Within HSE06 on r²SCAN geometries, an In atom (bonded to 6 O at 2.09 to 2.35 Å) in InGaZnO4 (amorphous, low density, 4.75 g/cm³) (defect-free, quenched sample 8) (remark: such values missed their lab check, which had only other elements; a learned potential made the glass) is found to have a QCC C_Q for In-115 of -140 MHz.